{"formula": "the second transition state in the aqueous cleavage of the In-O bond of In(OH)F(H2O)-OIn(OH)2(H2O) (a cluster model of In2O3) by H2O2 (keeping its O-O bond)", "case": "3 further explicit waters, etchant at 1 mol/L, a path on which the metal first binds the new group; at this point: H transfer", "xc": "ωB97M-V/SMD//B3LYP-D4", "In-O Wiberg bond order (bond to the leaving group)": 0.36, "intrinsic atomic orbital charge on the central In [e]": 1.59, "intrinsic atomic orbital charge on the leaving O [e]": -0.91}
{"formula": "first intermediate in the aqueous cleavage of the In-O bond of In(OH)2(H2O)-OZn(OH)(H2O)2 (a cluster model of an oxide of In, Ga, Zn or Sn, such as IGZO or ITO) by H2O2 (keeping its O-O bond)", "case": "3 further explicit waters, etchant at 1 mol/L, a path on which the metal first binds the new group; at this point: with the bond whole and a new group other than water on the metal", "xc": "ωB97M-V/SMD//B3LYP-D4", "In-O Wiberg bond order (bond to the leaving group)": 0.40, "intrinsic atomic orbital charge on the central In [e]": 1.56, "intrinsic atomic orbital charge on the leaving O [e]": -1.01}